Simulation summary

Calculations on SiHI3 adsorbed on Ru/Si-terminated CsCl-type RuSi(110) with rev-vdW-DF2 yield a shortest I-Ru distance (adsorbate I, surface Ru) of 2.81 Å, a longest iodine-silicon bond length in the adsorbate of 2.51 Å and a Si-H bond length of the adsorbed species of 1.49 Å.
Calculations on SiH$_{2}$I$_{2}$ on the bare RuAl(110) surface (coverage 1.00 per nm², intact) with r²SCAN+rVV10 (remark: at best metastable, as a reacted form is lower in r2SCAN+rVV10) yield a shortest adsorbate–surface I–Ru distance of 2.70 Å, a largest change in I-Si bond length on adsorption of 0.049 Å and a largest change in Si-H bond length on adsorption of 0.006 Å.